Computed values

uncovered (0001) face of cobalt, F atom (bonded to W, and to 2 Co of the surface) of intact adsorbed WF6, coverage 1.19 per nm²
functional: r²SCAN+rVV10
remark: partly dissociated, with a bond stretched by over 18%
d(F–W): 2.22 Å
distance from F to the nearest surface Co atom: 2.11 Å
d_max(F–Co_surf): 2.12 Å
height above the topmost non-hydrogen atom of the adsorbate-free surface: 1.7 Å